DFT results

When Pb$_{3}$SnO (space group No. 221) (on the lattice of Ca3SnO) is calculated with r²SCAN, the mean distance to the nearest neighbour is 2.608 Å and the mean distance from the Pb site to its 2 nearest neighbours is 2.409 Å.

When Ta$_{3}$V$_{2}$W (space group No. 65) (on the lattice of Ta3Nb2W) is calculated with r²SCAN, the mean distance to the nearest neighbour is 2.805 Å and the mean distance from the V site to its 8 nearest neighbours is 2.839 Å.